With PBE0-D3(BJ) on r2SCAN+rVV10 geometries, we obtain for the reaction Si-C + HCl → Si-Cl + H-C of one molecule with one Si-C bond in organosilicate glass (SiCOH) with 25% of its bridges as Si-CH2-Si (Si32C16O48H32 model) (at one 1.87 Å bond picked for a low transition state, with the attacked Si bonded to 2 O and 2 C, and the leaving C to 2 H and 2 Si at angles of 109°, 110° and 111° to the bond) (remark: barely checked against measurements; the glass is a bond-switching model; probably about 0.2 eV too low, to judge by coupled cluster on molecules) an E(TS) − E(free molecule) − E(empty glass) of 1.27 eV and a barrier height from the molecule's lowest-energy configuration adjacent to the bond of 1.77 eV.